When rhombohedral Cs3AuTe2 (R-3c, no. 167) is calculated with r2SCAN+rVV10, the pressure derivative of the average refractive index (dn/dP) is 55.88 10⁻³ per GPa, the maximum M2 (longitudinal acoustic mode) is 284.2 10⁻¹⁵ s³/kg and the maximum n⁷p²/(ρv) for Brillouin scattering is 851.9 10⁻⁹ m² s/kg.
When BaZnAsH (P4/nmm) is calculated with DFT-r2SCAN, the formation enthalpy is -0.79 eV/atom.
We ran r2SCAN+rVV10 on hexagonal K2Si2O5 (P63, no. 173) and found that its calculated minimum direct band gap is 4.84 eV.
We ran AMSET (r2SCAN's bands fitted to HSE06's, with spin-orbit coupling) on delafossite CuScO2 (R-3m, no. 166) (temperature: 300, bands: hse06, carriers: holes, doping: 19) and found that its polar optical phonon (POP) fraction of intrinsic hole scattering at 300 K is 81 %, its hole POP scattering rate at 300 K (undoped crystal) is 48.4 per ps, its p-type conductivity at p = 10¹⁹ cm⁻³ and 300 K (AMSET) is 11 S/cm and its Seebeck coefficient calculated with AMSET at 300 K and a hole concentration of 10¹⁹ cm⁻³ is 548 uV/K.
We ran DFT-HSE06 on monoclinic CrSb2S4I (C2/m, no. 12) and found that its calculated minimum direct band gap is 1.55 eV.
When monoclinic AlSeCl (P21/m, no. 11) is calculated with DD-r2SCANH with spin-orbit coupling, the calculated bandgap energy is 5.29 eV.
When tetragonal NaBaP (P4/nmm, no. 129) is calculated with DFT-r2SCAN, the high-frequency dielectric constant ε∞ is 7.71.
We ran DFT-r2SCAN on tetragonal YNi2Si2 (I4/mmm, no. 139) and found that its bulk resistivity at room temperature is 16.7 uOhm cm.
We ran DFT-r2SCAN on tetragonal Li2PtSi (P4/nmm, no. 129) and found that its D_calc is 7.25 g/cm³, its formation energy ΔEcp relative to the most competing phases is 147 meV per atom, its cohesion energy is 3.95 eV/atom and its D(EF) is 0.31 per eV per atom.
We ran r2SCAN's bands with HSE06's correction to the gap (with spin-orbit coupling) on rhombohedral ThMgH6 (R-3m, no. 166) (temperature: 600, doping: 21) and found that its calculated CBM − VBM energy difference with spin-orbit interaction (negative for overlap) is 3.36 eV.
We ran DFT-r2SCAN on orthorhombic Mg2PdPt4Zn3 (Pmmm, no. 47) and found that its formation enthalpy is -0.74 eV/atom.
When rhombohedral Sr2Hg2Te (R-3m, no. 166) is calculated with r2SCAN+rVV10, from the Fermi surface, the mean intraband plasma frequency is 2.98 eV.